Simulation summary

PW91 gives ErTlTe2 in R-3m a net magnetization of 0.7 μB/atom.
DFT-PBEsol predicts that ScYLu2O6 in R32 has a mean atomic volume of 13 Å^3/atom.
DFT-PBE predicts that anti-K2NiF4-type Sr4Sb2O (remark: doubtful) has a one-third of the trace of the high-frequency dielectric tensor of 9.102 and a directionally averaged long-wavelength refractive index of 3.017.
SevenNet-0 (machine-learned potential) predicts that La6MgInC2 in P4/mmm has a heat of formation of -0.3 eV/atom.
DFT-PBEsol gives PbHgTe2 in P4/mmm (in the CdHgTe2 lattice) (remark: doubtful) a D(E) averaged from about 0.2 eV below to about 0.2 eV above EF of 0.409 states/eV per atom and a mean magnitude of the group velocity on the Fermi surface of 6.222 10⁵ m/s.
MACE-MPA-0 (machine-learned potential) gives a 2D slab of WMoSe4 (uniaxially strained in-plane by +2.25%, normal to a shortest lattice vector, remaining dimensions unchanged) a lowest Γ-point phonon frequency excluding acoustic modes (imaginary reported as negative) of 97.76 cm⁻¹.
DFT-PBE predicts that Pt3PdSi4 in Pm ([100] axis strained uniaxially by -1%) has a D(E) averaged from about 0.2 eV below to about 0.2 eV above EF of 0.242 states/eV per atom, a strain energy per atom of 0.945 meV atom⁻¹ and a σ (uniaxial, tension positive) of -1.967 GPa.
DFT-PBEsol gives CdMnSe2 in R3m (remark: not the ground state) a bulk modulus B of 55 GPa.
DFT (r2SCAN) gives Cs2SiCl2F4 in I4/mmm (+0.5% (110) biaxial strain) an a of 6.948 Å, a unit cell dimension c of 8.428 Å, a ρ of 3.598 g/cm3, a mean NN distance of 2.178 Å, a minimum distance from Si to its nearest neighbors of 1.684 Å and a d_max from Si to its first coordination shell of 1.686 Å.
SevenNet-l3i5 (machine-learned potential) predicts that Cd4SeTe3 in P3m1 has a mean atomic volume of 35 Å^3/atom.
LAK gives Ti8CN3 in P2/m (external pressure of 12 GPa) a calculated Eg of 0.0 eV.
HSE06@PBE gives aluminum tantalate in P-4m2 (external pressure of 1.5 GPa) a calculated direct gap Eg,dir of 5.064 eV.
PBE+U predicts that CuNiNbO4 in P4_122 has a mean atomic volume of 13 Å^3/atom.
PBEsol+D3 gives K4BiAsO5 in Amm2 a lowest Γ-point phonon frequency excluding acoustic modes (imaginary reported as negative) of -61.67 cm⁻¹.
DFT (r2SCAN) gives Sn3Si7 in R3m a mean atomic volume of 24 Å^3/atom.
GFN1-xTB (tight binding) gives Si5Ge4Sn in R3m a mean atomic volume of 24 Å^3/atom.